DFT results

We ran r2SCAN on monoclinic La3YPd4O10 (Pm) and found that its mean bond length at the La site for 8-fold coordination is 2.546 Å and its mean bond length at the Y site for 8-fold coordination is 2.463 Å.